First-principles data

When InOsHf2 (space group P4/mmm) is calculated with PBEsol (remark: doubtful), the density of states within about 0.2 eV of the Fermi level is 0.655 states/eV per atom and the mean Fermi velocity is 3.060 10⁵ m/s.
We ran AM05 on Au3Ta (space group Pmmn) and found that its density of states within about 0.2 eV of the Fermi level is 0.341 states/eV per atom.
We ran TM on AlIrLu (space group P-62m) and found that its density of states within about 0.2 eV of the Fermi level is 0.596 states/eV per atom.
We ran r2SCAN on MgYPd (space group P-62m) and found that its density of states within about 0.2 eV of the Fermi level is 0.757 states/eV per atom.
We ran PBEsol on Cs2Lu2Bi2S (space group I4/mmm) (+0.8% uniaxial strain along [100]) and found that its density of states within about 0.2 eV of the Fermi level is 0.287 states/eV per atom, its energy relative to the unstrained cell is 0.546 meV/atom and its uniaxial stress, positive in tension is 0.664 GPa.
When Au7Ag (space group Fm-3m) is calculated with PBEsol, the density of states within about 0.2 eV of the Fermi level is 0.309 states/eV per atom.
We ran HSE06 on NiCr2B2 (space group Immm) and found that its density of states within about 0.2 eV of the Fermi level is 0.304 states/eV per atom.
We ran r2SCAN on GaAu2Mg2 (space group Immm) (+1% biaxial strain in the (010) plane) and found that its density of states within about 0.2 eV of the Fermi level is 0.267 states/eV per atom, its energy relative to the unstrained cell is 1.309 meV/atom and its mean in-plane stress, positive in tension is 1.103 GPa.
When Ru3V (space group Pm-3m) is calculated with r²SCAN+SOC, the density of states within about 0.2 eV of the Fermi level is 1.119 states/eV per atom.
We ran r2SCAN on Sc3TiPd4 (space group I4/mmm) (-1% biaxial strain in the (001) plane) and found that its density of states within about 0.2 eV of the Fermi level is 0.845 states/eV per atom, its energy relative to the unstrained cell is 1.945 meV/atom and its mean in-plane stress, positive in tension is -1.379 GPa.
We ran r2SCAN on Sn2Y (space group I41/amd) and found that its density of states within about 0.2 eV of the Fermi level is 0.458 states/eV per atom.
When AuCrZr2 (space group P4/mmm) (on the lattice of Zr2MoAu) is calculated with r2SCAN, the density of states within about 0.2 eV of the Fermi level is 0.901 states/eV per atom and the mean Fermi velocity is 3.301 10⁵ m/s.
When Fe2CuAuO4 (space group P-6m2) (-1.2% biaxial strain in the (0001) plane) is calculated with PBEsol (remark: doubtful: it relaxed to a cell whose proportions differ from the given one's by over 8%), the density of states within about 0.2 eV of the Fermi level is 0.824 states/eV per atom, the spin polarisation near the Fermi level is -86.70 %, the largest spin moment on one atom is 1.039 μB, the energy relative to the unstrained cell is 2.418 meV/atom and the mean in-plane stress, positive in tension is -3.223 GPa.
When Ru4Pd5 (space group I4/mmm) is calculated with r2SCAN, the density of states within about 0.2 eV of the Fermi level is 1.355 states/eV per atom, the shear modulus (Hill average) is 106.5 GPa, the Young's modulus (Hill average) is 277.5 GPa, the elastic constant C11 is 363.6 GPa, the elastic constant C12 is 141.2 GPa and the elastic constant C13 is 186.0 GPa.
When SrNiPb3 (space group I4mm) (on the lattice of SrNiGe3) is calculated with r2SCAN, the density of states within about 0.2 eV of the Fermi level is 0.225 states/eV per atom.
When CrVTi3N5 (space group R3m) is calculated with PBEsol, the density of states within about 0.2 eV of the Fermi level is 0.484 states/eV per atom, the spin polarisation near the Fermi level is 2.00 % and the largest spin moment on one atom is 1.901 μB.
When La2Co4MgZn (space group Amm2) (on the lattice of Sc2Co4MgZn) is calculated with r2SCAN, the density of states within about 0.2 eV of the Fermi level is 0.434 states/eV per atom.
We ran WC on Cu2GaYO2Se2 (space group P4mm) and found that its density of states within about 0.2 eV of the Fermi level is 0.284 states/eV per atom.
When ZrVS2Se2 (space group C2/m) is calculated with LDA, the density of states within about 0.2 eV of the Fermi level is 0.610 states/eV per atom, the spin polarisation near the Fermi level is 82.58 % and the largest spin moment on one atom is 1.126 μB.
We ran LAK on Y4HfAu5 (space group P4/mmm) (remark: doubtful) and found that its density of states within about 0.2 eV of the Fermi level is 0.713 states/eV per atom.
We ran AM05 on In5Ti3 (space group Pmmm) and found that its density of states within about 0.2 eV of the Fermi level is 0.619 states/eV per atom.
When Zr3STe5 (space group P3m1) is calculated with rev-vdW-DF2, the density of states within about 0.2 eV of the Fermi level is 0.299 states/eV per atom.
We ran LDA (VWN) on GaCoFe (space group I4mm) and found that its density of states within about 0.2 eV of the Fermi level is 0.762 states/eV per atom, its mean Fermi velocity is 3.085 10⁵ m/s, its spin polarisation near the Fermi level is -37.75 % and its largest spin moment on one atom is 2.110 μB.
When NiV2HfSi4 (space group Pm) is calculated with r2SCAN, the density of states within about 0.2 eV of the Fermi level is 0.567 states/eV per atom.